We ran r2SCAN+U on Li2PbCuF8 [Cmmm] and found that its E_f is -2.4 eV/atom.
When PtCu2Al6 [Immm] is calculated with DFT-r2SCAN, the E_f is -0.5 eV/atom.
When Ca2UF8 [I4/mmm] is calculated with r2SCAN+U, the E_f is -4.1 eV/atom.
We ran DFT-r2SCAN on LaPdSbH [P3m1] and found that its E_f is -1.0 eV/atom.
We ran DFT-r2SCAN on NaTlCaO3 [P21/m] and found that its E_f is -1.9 eV/atom.
When Fe5Pt6Al [Cmmm] is calculated with DFT-r2SCAN, the E_f is -0.5 eV/atom.
We ran DFT-r2SCAN on BaCa2MgZn4 [R-3m] and found that its E_f is -0.1 eV/atom.
We ran r2SCAN+rVV10 on La4InSb2 [I-42d] and found that its E_f is -1.1 eV/atom.
When C9H4BrN3S2 [P21/c] is calculated with r2SCAN+rVV10, the E_f is 0.1 eV/atom.
We ran DFT-r2SCAN on La2Ga6Al [P-3m1] and found that its E_f is -0.6 eV/atom.
When KCuPuTeS2 [P21/m] is calculated with r2SCAN+rVV10, the E_f is -1.3 eV/atom.
We ran DFT-r2SCAN on Ca4Ag2Zn [R-3m] and found that its E_f is -0.2 eV/atom.